Simulation summary

Li6Ni2CuN3 in C2/m was studied in r2SCAN+DMFT at 600 K with a fixed double counting, paramagnetic, where its paramagnet's gap by DMFT equals 0.0 eV, its largest instantaneous local moment along one axis by DMFT equals 1.07 μB and its paramagnet's largest lasting local moment along one axis by DMFT equals 0.47 μB.
Ca5VP4 in No. 2 was studied in DFT-r2SCAN, where its magnetic moment equals 0.00 μB per atom.
Within DFT-HSE06, vanadium monoxide in No. 63 is found to have a largest atomic moment of 2.13 μB, a magnetisation of 0.00 T and a lead of parallel spins over the best other order of -459 meV per magnetic atom.
Within DFT-r2SCAN, Mo4NH2 in No. 55 is found to have a bulk modulus of 286 GPa.
Mo3BN5 in Cm was studied in DFT-r2SCAN, where its density equals 6.25 g/cm³, its energy above competing phases equals 72 meV/atom, its cohesive energy equals 5.90 eV/atom and its states at Fermi level equals 0.18 per eV per atom.
Within DFT-HSE06, MnInGaAlO6 in No. 1 is found to have a calculated least direct gap of 3.05 eV.
Within DFT-r2SCAN, NiSc2S4 in No. 74 is found to have a formation energy of -1.63 eV per atom.
Na2CoFeO6 in No. 12 was studied in DFT-r2SCAN, where its bulk modulus equals 122 GPa.
Sr4CaFe5O15 in No. 83 was studied in DFT-r2SCAN, where its volume equals 11.1 Å³ per atom.
Within DFT-r2SCAN, CrTa17N9 in No. 8 is found to have a calculated band gap of 0.00 eV.
Within DFT-r2SCAN, the (113) surface of Mn2Co4SiP in P4/mmm is found to have a surface energy of 2.22 J/m².
Within r2SCAN+U, HfTiO4 in P-421m is found to have a magnetic moment of 0.00 μB per atom.
Rb2LaF5 in Pnma was studied in PBE0, where its energy for water vapour to drive off HF equals 0.97 eV per HF.
CuInO(AsO4) in No. 2 was studied in r2SCAN+rVV10, where its volume equals 12.1 Å³ per atom.
Zr3N in Im-3 was studied in DFT-r2SCAN, where its bulk modulus equals 126 GPa.
Ca3Y2Sb4 in No. 146 was studied in DFT-r2SCAN, where its magnetic moment equals 0.00 μB per atom.
FeCoB in No. 127 was studied in DFT-r2SCAN, where its formation energy equals -0.21 eV per atom.
LaMo4Sb12 in No. 204 was studied in DFT-r2SCAN, where its volume equals 26.8 Å³ per atom.
Within DFT-r2SCAN, Co2Ga2Al in No. 164 is found to have a shear modulus of 78 GPa and a Young's modulus of 193 GPa.
Ti4Si in No. 166 (no spin) was studied in DFT-r2SCAN, where its density equals 4.58 g/cm³, its cohesive energy equals 4.87 eV/atom and its states at Fermi level equals 1.941 per eV per atom.
Within DFT-PBEsol, the (010) surface plane of Mn2Fe2AlB4 in No. 71 is found to have a surface energy of 2.43 J/m².
HfOsTe in F-43m was studied in r2SCAN+rVV10, where its formation energy equals -0.46 eV per atom.
Fe2ScF9 in No. 164 was studied in r2SCAN+U, where its magnetic moment equals 0.00 μB per atom.
Within DFT-r2SCAN, V3Fe5Zn2 in No. 65 is found to have a largest atomic moment of 2.71 μB, a magnetisation of 0.00 T and a size of the spin polarisation at Fermi level of 0.00 %.